- N-covered Cu(110) at a coverage of 11.2 N atoms/nm², starting from the clean surface, surface unit cell of 0.72 nm²: rev-vdW-DF2//r2SCAN+rVV10 (remark: a rebuilt layer, which a real surface needn't reach; r2SCAN+rVV10 missed its lab check on level shifts) work function (WF) 4.99 eV, ΔΦ relative to the unmodified surface 0.27 eV